decomposition of (CH3)3CNH2* into CH3C(CH2)(CH3)NH2* and H* over Rh(111) with MeCp preadsorbed at 1.9 × 10¹⁴ cm⁻², 1.57 nm² cell by harmonic transition-state theory on rev-vdW-DF2 (remark: this method missed its lab check on clean surfaces' barriers; may be too fast, as any rise to the separated fragments isn't counted) -> log10 of the forward rate constant in s⁻¹ (200 °C) 4.8, log10 of the forward rate constant in s⁻¹ (300 °C) 6.1, log10 of the forward rate constant in s⁻¹ (400 °C) 7.0
the reaction N2O* → N2* + O* on Ir(111) precovered with 7.8 CO per nm², 1.03 nm² cell by harmonic transition-state theory on RPBE//rev-vdW-DF2 (remark: the layer rearranges into a higher form than its reference, and a lower one may exist; the reactant is unbound in this method, so this means little) -> log10 of the forward rate constant in s⁻¹ (200 °C) 12.6, log10 of the forward rate constant in s⁻¹ (300 °C) 12.7, log10 of the forward rate constant in s⁻¹ (400 °C) 12.7